DFT results

Crystal  Space group  Case  Method  Remark  Result
Ga$_{2}$ZrLuLa  I$\bar{4}$m2  at 8 GPa  PET-OMat-S (machine-learned potential)  -  mean atomic volume 22.4 A^3/atom
BaGeAs$_{2}$O$_{8}$  C2/m  -1% biaxial strain in the (001) plane  HSE06  doubtful: two programs disagree under PBEsol  mean nearest-neighbour (NN) spacing 1.777 angstrom; minimum first-shell coordination distance d$_{min}$ of As 1.655 angstrom; maximum distance from As to its first-shell neighbors 1.699 angstrom
Ta$_{2}$MgC  P6$_{3}$/mmc  -  MACE-MPA-0 (machine-learned potential)  -  C44 44.26 GPa; Poisson's ratio from the Hill-averaged bulk and shear moduli 0.314; polycrystalline P-wave velocity 4.478 km/s; v$_{t}$ (polycrystal) 2.332 km/s; Debye temperature from elastic constants 311.6 K
WZr$_{2}$N$_{3}$  C2/m  -  SevenNet-0 (machine-learned potential)  -  mean atomic volume 11.6 A^3/atom
orthorhombic CuGeO$_{3}$  Pmma  -  PBEsol+SOC  not the ground state  highest spin magnetic moment among all atomic sites 0.597 μB; largest magnitude of the atomic orbital moment μ$_{L}$ 0.038 μB
GaHg$_{2}$AgS$_{4}$  I$\bar{4}$2m  +2% biaxial strain in the (001) plane  PET-OMat-S (machine-learned potential)  -  E$_{strained}$ − E$_{unstrained}$ 2.865 meV atom⁻¹; mean in-plane stress (negative in compression) 0.914 GPa
PtCuSrGe$_{2}$  I$\bar{4}$m2  -  PET-OMat-S (machine-learned potential)  -  C44 7.24 GPa; Poisson's ratio from the Hill-averaged bulk and shear moduli 0.395; polycrystalline P-wave velocity 3.416 km/s; v$_{t}$ (polycrystal) 1.423 km/s; Debye temperature from elastic constants 177.2 K
Mn$_{2}$CoFe$_{3}$  P4/mmm  -  PBEsol+DMFT  -  largest local d moment surviving at long times in the paramagnet 0.824 μB; max. instantaneous d moment 2.170 μB; mass enhancement factor 1.961
Cd2MgHg2ZnS6  Cm  -1% biaxial strain in the (001) plane  r2SCAN  -  lattice constant a 14.98 angstrom; b-axis lattice constant 4.038 angstrom; lattice parameter c 9.812 angstrom; crystallographic density D$_{x}$ 5.264 g/cm3; mean nearest-neighbour (NN) spacing 2.448 angstrom; minimum first-shell coordination distance d$_{min}$ of Hg 2.523 angstrom
Zr3Cu2NiGa3  P-62m  -  HISS  -  mean atomic volume 15.9 A^3/atom
FrOsF6  R-3  -  HSE06  -  lattice constant a 8.247 angstrom; lattice parameter c 8.427 angstrom; crystallographic density D$_{x}$ 5.291 g/cm3; mean nearest-neighbour (NN) spacing 2.054 angstrom
ZrHfGe$_{2}$O$_{8}$  I$\bar{4}$m2  -  PBEsol  -  static dielectric constant κ 14.3
BaMgSnSe4  P4/nbm  -  r²SCAN+SOC  doubtful: it includes the strain energy of another functional's geometry  E$_{f}$ -1.34 eV/atom
Ni$_{2}$Sc$_{2}$Te  P$\bar{6}$m2  on the lattice of Y2Ni2Te  HSE06  -  D(E) averaged from about 0.2 eV below to about 0.2 eV above E$_{F}$ 0.552 states/eV per atom; spin polarization near E$_{F}$ 27.64 %; highest spin magnetic moment among all atomic sites 0.628 μB
TiPdGe  F-43m  -  HSE06  -  E$_{f}$ -0.74 eV/atom
CuGeAsS  R3m  -  PET-MAD-S 1.6 (machine-learned potential)  -  bulk modulus 69 GPa